DFT results

compound; symmetry; case; functional; remark; result; expt.
Mg2 O3 Zn1; C2/m, No. 12; C2/m ordering, 50% unlike pairs; PBE+D3(BJ); doubtful: it includes the strain energy of another functional's geometry; E_f -2.33 eV per atom; -
Li4Co3AlO8; R-3m; -; r2SCAN; -; largest local magnetic moment (spin contribution) 0.000 μ_B; -
Hf1 Si4 Ti3; Pm, No. 6; uniaxial strain ε = +1% along [010]; PBE; -; cell volume per atom 15.6 Å³ per atom; -
Ba2 Cu2 La1 O8 V1; P4/mmm, No. 123; -; MACE-MPA-0 (machine-learned potential); without LO-TO splitting; highest phonon wavenumber at q = 0 (without LO–TO splitting) 592 cm-1; -
Fe6 Ni1 Pd1; P4/mmm, No. 123; (001)-plane biaxial strain: -4.5%, cell clamped out of plane; PBEsol; doubtful; total magnetic moment per atom 1.95 μB/atom; -
C3 Si2 Sn1; I4̄m2, No. 119; +2.4% biaxial strain parallel to (001); MACE-MPA-0+D3(BJ) (machine-learned potential); -; "energy relative to the unstrained structure 11.28 meV atom⁻¹; average in-plane stress (tensile positive) 6.202 GPa"; -
C2 Si1 Zr1; P3m1, No. 156; -; PBEsol; doubtful; directional harmonic mean hole mass ⟨1/m_h*⟩⁻¹ 0.347 mₑ; -
La1 O7 Rb1 Ta2; P4/mmm, No. 123; -; PBE; doubtful: it includes the strain energy of another functional's geometry; E_f -3.03 eV per atom; -
MnCoPdNi; Pmm2; +2.25% biaxial strain in the (100) plane, other dimensions held; MACE-MPA-0 (machine-learned potential); -; "energy relative to the unstrained structure 15.81 meV atom⁻¹; average in-plane stress (tensile positive) 8.225 GPa"; -
MgTiO3; R3m; -; HSE03; -; calculated electronic band gap 3.46 eV; MgTiO3 (R-3): band gap = 3.7 eV (298 K)
CuPt-ordered In₂AsSb; -; -; PBEsol; -; "length of lattice vector a 4.460 angstrom; c lattice constant 21.88 angstrom; volumetric mass density 5.633 g cm⁻³; nearest-neighbor distance averaged over all atoms 2.686 angstrom"; -
Hg1 S3 Te3 Zn5; P3m1, No. 156; at the lattice parameters of Cd₅HgS₃Te₃; B3LYP; -; calculated lowest direct bandgap 0.813 eV; -